monoclinic CdGa5Al5O16 (Cm, #8), neutral oxygen-site vacancy (site 1 of 12), relative to the pure elements, supercell of 27 atoms
functional: DFT-LDA
remark: doubtful: it includes the strain energy of another functional's geometry
ΔEf: 4.52 eV

monoclinic ordered ZrPtTe0.5SSe2.5 (Pm, #6)
functional: vdW-DF-cx
density of states N(E) averaged over approximately EF ± 0.4 eV: 0.162 states/eV per atom

monoclinic Hf2RuAu6(001) surface (C2/m, #12), thickness t = 12.4 Å
functional: GGA-PBEsol
density of states N(E) averaged over approximately EF ± 0.2 eV: 0.353 states/eV per atom

orthorhombic CaBiO2I(110) surface (Cmcm, #63), thickness t = 15.7 Å
functional: r2SCAN meta-GGA
surface formation energy: 0.64 J m-2

cubic CaCo3V4O12 (Im-3, #204), neutral cobalt-on-vanadium antisite defect, 40-site supercell
functional: AM05
density of states N(E) averaged over approximately EF ± 0.4 eV: 0.902 states/eV per atom
spin polarisation near the Fermi level: -42.72 %
total spin moment ms of the cell: 14.96 μB
max. atomic spin moment ms: 1.723 μB

YVO4 (I41/amd), Al substituting for V, 1 in 6
functional: GGA-PBEsol
energy of substitution: 4.74 eV

Ta2WMo2 (Fmm2), (010) surface, 6.8 Å film
functional: PET-MAD-S 1.6 (machine-learned potential)
surface formation energy: 2.86 J m-2

Cd5Hg3Se6Te2 (P1)
functional: r2SCAN meta-GGA
calculated largest eigenvalue gap in the neighborhood of the Fermi level: 0.236 eV
calculated energy of the lowest unoccupied state relative to the highest occupied state: 0.236 eV

rhombohedral Co3Pd3Ni(11-20) surface (R3m, #160), thickness t = 5.2 Å
functional: GGA-PBEsol
density of states N(E) averaged over approximately EF ± 0.2 eV: 1.296 states/eV per atom
spin polarisation near the Fermi level: -74.77 %
max. atomic spin moment ms: 2.007 μB

monoclinic HfTa2SnSe8 (P2/m, #10), neutral tantalum self-interstitial, 36-site supercell
functional: r²SCAN-L
density of states N(E) averaged over approximately EF ± 0.4 eV: 0.298 states/eV per atom

tetragonal Rb4GaI5(100) surface (I4, #79), thickness t = 11.2 Å
functional: SG4
electron affinity χ: 1.48 eV

KMnCl3 (P4/mbm)
functional: GGA-PBEsol
remark: not the ground state
bulk modulus: 37 GPa

orthorhombic BaLa2Te4 (Cmcm, #63), arsenic dopant on a tellurium site (next to 2 Ba and 2 La), 1/16 substitution
functional: HSE06 hybrid DFT
calculated largest eigenvalue gap in the neighborhood of the Fermi level: 0.878 eV
calculated energy of the lowest unoccupied state relative to the highest occupied state: 0.878 eV
total spin moment ms of the cell: 1 μB
max. atomic spin moment ms: 0.576 μB

orthorhombic AgC2N3 (silver(I) dicyanamide) (Pnma, #62), arsenic dopant on a carbon site (site 2 of 2), 1/16 substitution
functional: GGA-PBEsol
total spin moment ms of the cell: 1.001 μB
max. atomic spin moment ms: 0.341 μB

monoclinic Pt2Ni5Ga2 (C2/m, #12)
functional: GGA-PBEsol
Debye temperature ΘD from the average sound velocity: 320.4 K

tetragonal Pt2CuGa (I4/mmm, #139), neutral copper-on-platinum antisite defect, 32-site supercell
functional: rev-vdW-DF2
density of states N(E) averaged over approximately EF ± 0.4 eV: 0.260 states/eV per atom